DFT results

Formula & System & Functional & Remark & Distance from the Mn solute to the nearest Cu atom [Å] & Distance from the Mn solute to the nearest Al atom [Å] & net Bader charge of the Mn solute [e] & Magnetic moment of the Mn solute (Hirshfeld) [Bohr magnetons] & Voronoi atomic volume of segregated Mn [Å³] \\
\hline
Mn_Al at the coincidence-site-lattice interface between Al-terminated θ-CuAl2(001) and N-terminated WC-type TaN(0001) & most stable site, one solute atom per 1.08 nm², matched at 3:15 surface cells, rotated by 15°, TaN strained by 0.1% and -3.7% & DFT (r2SCAN) & an idealized interface, with no sites tried inside the TaN & 2.52 & 2.57 & -0.39 & 3.34 & 15.0 \\